Within GGA-PBE, orthorhombic GaAu (001) (space group #62) (6.5 Å film) is found to have a calculated electronic band gap of 0.00 eV. In experiments on bulk GaAu (B31, Pnma), the band gap is 0 eV (a metal, no gap).
tetragonal ordered Sn₀.₅Ge₀.₅O₂ (100) (space group #113) (9.2 Å film) was studied in SevenNet-l3i5 (machine-learned potential), where its surface formation energy equals 0.85 J m⁻².
The (100) surface of Ga3P2As (space group I-4m2) (5.8 Å film) was studied in HSE06@PBE, where its calculated electronic band gap equals 0.80 eV.
Within SevenNet-l3i5 (machine-learned potential), rhombohedral AlSc₂InO₆ (space group #146) is found to have a Θ_D (elastic) of 605.2 K.
Within GGA-PBE, tetragonal ordered ZnSe₀.₈Te₀.₂ (100) (space group #119) (4.1 Å film) is found to have a VBM depth below vacuum of 5.39 eV.
Within GGA-PBEsol, the (010) surface of TaW2Mo (space group Cmm2) (4.5 Å film) is found to have a surface formation energy of 3.17 J m⁻².
Neutral antisite sulfur on the selenium sublattice in tetragonal NaLuSSe (space group #109) (32-atom cell) was studied in PBE0, where its calculated largest eigenvalue gap in the neighborhood of the Fermi level equals 3.568 eV and its calculated energy gap between occupied and unoccupied states equals 3.568 eV.
Within PBE0@PBE, substitutional silicon on the aluminum site in a sheet of AlBP₂ (1 in 8) is found to have a VBM depth below vacuum of 4.18 eV.
Within GGA-PBEsol, rock-salt indium(III) phosphide (001) (space group #225) (13.8 Å film) is found to have a density of states within about 0.2 eV of the Fermi energy of 0.584 states/eV per atom.
tetragonal ordered AlP₀.₂As₀.₈ (100) (space group #82) (13.4 Å film) was studied in HSE06@PBE, where its calculated electronic band gap equals 0.74 eV.
The (111) surface plane of cubic C (carbon) (space group #227) (16.4 Å film, hydrogen-capped) was studied in rSCAN, where its VBM depth below vacuum equals 3.57 eV.
orthorhombic VBiN₂F₂ (010) (space group #65) (3.8 Å film) was studied in LDA (remark: doubtful: it includes the strain energy of another functional's geometry), where its surface formation energy equals 0.43 J m⁻².